Calculated properties

SrCu2O2 (I41/amd), +1% biaxial strain in the (110) plane by PBEsol (remark: doubtful) → average in-plane stress (tensile positive) 1.481 GPa
TiAl2O5 (No. 58), (010) biaxial strain, ε∥ = +3%, ε⊥ = 0 by r2SCAN → average in-plane stress (tensile positive) 9.885 GPa
GaIn4AsSb4 (No. 44), biaxial ε∥ = -0.8%, (001) plane by SOGGA → average in-plane stress (tensile positive) -0.531 GPa
GaCdAgTe2Se (No. 9), (100) biaxial strain, ε∥ = +3%, ε⊥ = 0 by r2SCAN → average in-plane stress (tensile positive) 2.880 GPa
CuTi3 (No. 221), biaxial ε∥ = +0.5%, (110) plane by PBEsol (remark: doubtful) → average in-plane stress (tensile positive) 0.398 GPa
hexagonal perovskite NiBaO3, biaxial ε∥ = +2%, (0001) plane by r2SCAN → average in-plane stress (tensile positive) 4.064 GPa
Hf3TiC2S2 (P-3m1), +2.4% biaxial strain in the (0001) plane by r2SCAN → average in-plane stress (tensile positive) 8.239 GPa
Ga3In5Te8 (No. 6), biaxial ε∥ = +1%, (001) plane by PBEsol → average in-plane stress (tensile positive) 0.913 GPa
In2Co2Ir2ZrHf (No. 115), biaxial ε∥ = -2.4%, (001) plane by PBEsol → average in-plane stress (tensile positive) -2.395 GPa
Co2PtNi (Amm2), -4.5% biaxial strain in the (100) plane, other dimensions held by PBEsol (remark: doubtful) → average in-plane stress (tensile positive) -34.37 GPa
RhFeMnGe (No. 216), (111) biaxial strain, ε∥ = -2.4%, ε⊥ = 0 by r2SCAN → average in-plane stress (tensile positive) -13.31 GPa
Ir3ZrY2 (No. 123), (001) biaxial strain, ε∥ = +2%, ε⊥ = 0 by r2SCAN → average in-plane stress (tensile positive) 6.173 GPa